Calculated properties

formula	system	method	remark	ionisation potential shift relative to the clean slab (measured from the bulk valence band maximum, averaged over the two faces) [eV]
free-standing HfO<sub>2</sub> slab (parent phase: polar orthorhombic Pca21, orientation: (100), cation layers: 6)	polar axis [001], HCl-covered surfaces (1 HCl/25 Å² each)	one-shot HSE06 on r²SCAN+rVV10 orbitals and geometries	not checked against measurements; sensitive to the arrangement of H	0.45
a free-standing (111) film of 5 cation layers cut from monoclinic (P21/c) ZrO2	with 3 H2O taken up on each face per 49 Å² cell	one-shot HSE06 on r²SCAN+rVV10 orbitals and geometries	not checked against measurements; sensitive to the arrangement of H	-0.46